Calculated properties

[r2SCAN+D3(BJ)] AlGaN2 (space group Cmmm): E_mix (ref. GaN and AlN, both P42/mnm) = 7.131 meV atom⁻¹